We ran one-shot HSE06 on r2SCAN+rVV10 orbitals and geometries on an unsupported (101) nanosheet comprising 5 cationic layers of t-HfO2 (P42/nmc) ((a, b, c) = (3.6, 3.6, 5.2) Å for indexing, bare slab in a (1 × 2) simulation cell) (remark: not checked against measurements) and found that its energy of the crystal that it was cut from relative to the bulk monoclinic (P21/c) phase is 155.5 meV per cation.

We ran optB86b-vdW on a three-layer MoS2/WS2/WS2 vdW heterostack with MoS2 at the bottom and stacking order AbA-BaB-AcA (site order bottom to top, uppercase = anion, coherently strained layers) (remark: not checked against measurements) and found that its valence band maximum relative to the vacuum above is -5.469 eV and its conduction band minimum relative to the vacuum above is -4.400 eV.

When the Al(CH3)Cl2* fragmentation step giving AlCl2* + CH3* on an Ni(111) slab is calculated with harmonic transition-state theory on RPBE//rev-vdW-DF2 (remark: no saddle, as the path falls straight to the products), the log10 of the backward rate constant in s⁻¹ (300 °C, per site at unit coverages) is 9.3 and the log10 of the reaction probability per collision from the gas (300 °C) is -3.0.

When a C atom (in C2H5S; bonded to 3 H and C) of reacted EtSH (split into C2H5S (on N and Si) and H (on Si)) on pristine β-Si3N4(0001) (at a coverage of 0.67/nm²) is calculated with r2SCAN ΔSCF on r2SCAN+rVV10 geometries (remark: its lab check passed, but had no case like this; the surface is metastable, as it has a lower form; other products may be lower), the core-level C 1s binding energy (from the vacuum level of the adsorbate-free surface, calibrated to one measured line) is 290.77 eV.

When the 180° domain wall on (110) in tetragonal KNbO3 (at -3% biaxial strain across the polar axis) is calculated with r2SCAN+rVV10, the mean bond length of K (inside a domain) is 2.834 Å, the mean bond length of Nb (inside a domain) is 1.923 Å, the mean bond length of K (at the wall) is 2.832 Å, the mean bond length of Nb (at the wall) is 1.924 Å, the mean bond length of K (at the moving wall's transition state) is 2.833 Å and the mean bond length of Nb (at the moving wall's transition state) is 1.954 Å.

We ran r2SCAN-D4/SMD//B3LYP-D4 on OH⁻ attack on an InF2(H2O)-OIn(OH)2(H2O) cluster representing In2O3 with In–O bond rupture in aqueous medium (3 extra explicit H2O, [etchant] = 1 M, hydrolysis pathway) (remark: this method missed its lab check; includes the metal's uptake of water; the metal may hold too few waters; forms with a further bridge, which can be much lower, were left out) and found that its Gibbs energy of the reactant complex relative to the separated reactants (25 °C) is -107.5 kJ/mol, its Gibbs energy of the transition state relative to the separated reactants (In-O breaks, 25 °C) is -68.1 kJ/mol and its Gibbs energy of the product complex relative to the separated reactants (25 °C) is -76.9 kJ/mol.

When the reaction O-H* + Hf(NO3)4 → O-Hf(NO3)3* + HNO3 at a full inhibitor layer of bis(dimethylamino)dimethylsilane (bound by SiMe2(NMe2)2 + H* → SiC4H12N* + C2H7N; 2.1 per nm²) on amorphous SiO2 surface with an OH density of 4.1 nm⁻² (1.45 nm² supercell, gas pressure 10 Pa) is calculated with transition-state theory on r2SCAN+rVV10 (remark: not checked against measurements; from a constrained structure, not a true saddle; one patch of a glass that a learned potential made; the slab has a lower form; with estimated vibrations), the log10 of the net rate per site in s⁻¹, ignoring competing reactions (150 °C) is -6.1, the log10 of the net rate per site in s⁻¹, ignoring competing reactions (250 °C) is -4.8 and the log10 of the net rate per site in s⁻¹, ignoring competing reactions (350 °C) is -4.2.

When adsorbed CHCHCHCHCH on the Ni-terminated (100) surface of δ-Ni2Si (axis convention b < a < c) is calculated with RPBE//rev-vdW-DF2 (remark: the same calculation in rev-vdW-DF2 missed its lab check), the formation energy (against CH4(g) and H2(g)) is 7.08 eV.

When an O atom (bonded to 4 In; 2.98 Å from the defect) at interstitial H (charge -1; as a hydroxyl; nearest metals In at 2.3 Å, In at 2.4 Å, In at 2.4 Å, In at 2.8 Å and In at 2.9 Å) in In-Ga-Zn oxide (amorphous, 3:1:2 metal atomic ratio) is calculated with r²SCAN (remark: not checked against measurements; a learned potential made the glass; it may ionize in a larger cell; metals trap two of the electrons, and in HSE06 such forms are almost never as stable as charge +1; without the cell's charged background, about 0.2 eV higher per unit of positive charge; with the core hole its sign may differ), the initial-state O 1s binding-energy shift (relative to its element's mean in the defect-free film) is -0.11 eV and the initial-state O 1s binding-energy shift (relative to the same atom without the defect) is 0.15 eV.

We ran rev-vdW-DF2 on the reaction MoOCl4* → MoOCl3* + Cl* on Si-terminated Mo3Si(110) (remark: this method puts whole depositions too far uphill) and found that its reaction energy (each species adsorbed separately) is -0.45 eV.

We ran r2SCAN+rVV10 on Al0.67Sc0.33N (wurtzite), Ga content 16.7% of cation sites ((0001)-oriented film at -3% biaxial strain, single Al24Sc16Ga8N48 special quasirandom structure) and found that its mean Born effective charge of N (perpendicular to c) is -2.77 e and its mean Born effective charge of N (along c) is -2.88 e.

We ran RPBE on r2SCAN+rVV10 geometries on single Pd atom on freestanding h-BN monolayer with a 21.8° tilt grain boundary of pentagon-heptagon (5-7) pairs containing N-N bonds (remark: the same calculation in r2SCAN+rVV10 missed its lab check) and found that its binding energy (at its deepest site, against the free atom, positive if bound) is 0.57 eV, its energy relative to the free atom (at the transition state for passing through) is 2.18 eV, its energy relative to an adatom on the pristine sheet (at its deepest site) is -0.09 eV and its energy relative to an adatom on the pristine sheet (at the transition state for passing through) is 2.66 eV.

When the gas-phase dissociative electron attachment e⁻ + MeOCH2CH2OMe → CH3OCH2CH2O + CH3⁻ (parent molecule: 1,2-dimethoxyethane) is calculated with CCSD(T)//ωB97X-D3(BJ) (remark: not checked against measurements), the thermochemical threshold energy at 0 K is 3.46 eV.

When Mg and Zr co-doped wurtzite AlN (8.33% and 8.33% of cation sites, respectively) ((0001)-oriented film at -1% biaxial strain, single Al40Mg4Zr4N48 special quasirandom structure) is calculated with LDA (remark: not checked against measurements), the static permittivity perpendicular to c (at fixed strain) is 8.84 and the static permittivity along c (at fixed strain) is 11.33.

We ran r2SCAN+rVV10 on tBuOH adsorbed on hydroxylated α-Al2O3(0001), with 15.3 bridging OH per nm² (undissociated, 0.73 molecules/nm²) and found that its shortest hydrogen bond (O-H···O, from the adsorbate's H to the acceptor) is 1.62 Å and its largest change in O-H bond length on adsorption is 0.036 Å.

When gaseous PCl2(OMe) is calculated with PBE0-D3(BJ), the dipole moment is 1.97 D, the HOMO energy is -8.01 eV, the theoretical HOMO-LUMO gap is 7.06 eV, the zero-point energy is 121.9 kJ/mol, the standard entropy at 298 K is 347 J/(mol K) and the harmonic wavenumber of the strongest infrared band is 1099 cm-1.